Calculated properties

We ran r²SCANh on Ba$_{2}$F$_{9}$NTi$_{2}$ (P2/c) and found that its net spin moment is 0.00 μ_B/atom.
When Cs2MnFe3As4 (C222) is calculated with r²SCAN (remark: the magnetic order is undecided), the net spin moment is 0.10 μ_B/atom.
We ran r²SCAN+rVV10 on AgLi$_{15}$Mg$_{9}$Pd$_{11}$Sn$_{12}$ (P3m1) and found that its net spin moment is 0.00 μ_B/atom.
We ran HSE06 on Al$_{2}$F$_{2}$Mg$_{3}$O$_{10}$Si$_{2}$Sr (C2) and found that its net spin moment is 0.00 μ_B/atom.
When BaTe$_{3}$Tl$_{4}$ (P4/ncc) is calculated with r²SCAN+rVV10, the net spin moment is 0.00 μ_B/atom.
When AuBiPb$_{2}$S$_{4}$ (Cm) is calculated with rev-vdW-DF2, the net spin moment is 0.00 μ_B/atom.
When Tl$_{5}$SrTiNbSe$_{8}$ (P2$_{1}$2$_{1}$2) is calculated with r²SCAN+rVV10, the net spin moment is 0.00 μ_B/atom.
We ran r²SCAN on BaHf$_{2}$HgO$_{12}$Sr$_{2}$Zr$_{2}$ (C2) and found that its net spin moment is 0.00 μ_B/atom.